LaRhNiSnSb (#129) by SevenNet-l3i5 (machine-learned potential) -> V/N 21.0 Å^3/atom